HSE06 run on Ni₇W (space group P-6m2) (remark: doubtful: the average over energy may be far from the value at the Fermi level itself, and can even change the other way) finished: density of states within about 0.4 eV of the Fermi level = 0.567 states/eV per atom
PBEsol run on V₃GeO₈ (space group Immm) finished: density of states within about 0.4 eV of the Fermi level = 0.455 states/eV per atom, spin polarisation near the Fermi level = 85.15 %, largest spin moment on one atom = 1.157 μB
r2SCAN+rVV10 run on NiIrY₂ (space group Fm-3m), neutral Y-site vacancy (VY), periodic cell with 32 atoms finished: density of states within about 0.4 eV of the Fermi level = 0.495 states/eV per atom
PBEsol run on ZnPt₂LaSi (space group P4/nmm) finished: density of states within about 0.4 eV of the Fermi level = 0.685 states/eV per atom
optPBE-vdW run on SnLa₅Te₄ (space group I4/m), Y incorporated on the La sublattice (YLa) (next to 1 Sn and 5 Te), 1/15 substitution finished: density of states within about 0.4 eV of the Fermi level = 0.642 states/eV per atom
PBEsol run on Sc4ZrZn (space group P4/mmm) finished: density of states within about 0.4 eV of the Fermi level = 1.308 states/eV per atom
r2SCAN run on Zn₃Ti₃N (space group Fd-3m), Mn incorporated on the Ti sublattice (MnTi), 1/12 substitution finished: density of states within about 0.4 eV of the Fermi level = 0.562 states/eV per atom, spin polarisation near the Fermi level = 0.60 %, net spin moment of the cell = 1.174 μB, largest spin moment on one atom = 3.168 μB
SOGGA run on Ni₃Sc₂Si (space group P6₃/mmc) finished: density of states within about 0.4 eV of the Fermi level = 0.620 states/eV per atom
HSE06 run on NiBa₃O₅ (space group I4/mcm), N incorporated on the O sublattice (NO) (next to 6 Ba), 1/20 substitution finished: density of states within about 0.4 eV of the Fermi level = 0.146 states/eV per atom, spin polarisation near the Fermi level = -85.74 %, net spin moment of the cell = 13 μB, largest spin moment on one atom = 2.057 μB
HSE06 run on AgAu₆V (space group P4/mmm), neutral Au-site vacancy (v_{Au}) (next to 4 Ag and 8 Au), periodic cell with 32 atoms (remark: doubtful: the cells may be in different spin or electronic states, so their differences needn't come from the stated change) finished: density of states within about 0.4 eV of the Fermi level = 0.311 states/eV per atom, largest spin moment on one atom = 2.667 μB
r2SCAN+rVV10 run on Ti₅Mg (space group P-6m2) finished: density of states within about 0.4 eV of the Fermi level = 1.071 states/eV per atom
HSE06 run on cubic Laves phase Os₂Th, Fe incorporated on the Os sublattice (FeOs), 1/16 substitution finished: density of states within about 0.4 eV of the Fermi level = 0.669 states/eV per atom, spin polarisation near the Fermi level = -9.45 %, net spin moment of the cell = 1.612 μB, largest spin moment on one atom = 3.238 μB
HISS run on Ba7Ca (space group Fm-3m), Hf substituting for Ca, 1 in 4 (remark: doubtful: a missing or small moment may come from starting with too little spin, or none) finished: density of states within about 0.4 eV of the Fermi level = 1.466 states/eV per atom
PBEsol run on AgPtF₆ (space group P-31c), O incorporated on the F sublattice (OF), with 2.78% oxygen finished: density of states within about 0.4 eV of the Fermi level = 0.706 states/eV per atom
r2SCAN run on NbFeIr2 (space group P4/mmm) finished: density of states within about 0.4 eV of the Fermi level = 0.662 states/eV per atom, spin polarisation near the Fermi level = -26.72 %, largest spin moment on one atom = 2.850 μB
r2SCAN run on MoP2 (space group Cmc21), Ta substituting for Mo, 1 in 12 finished: density of states within about 0.4 eV of the Fermi level = 0.192 states/eV per atom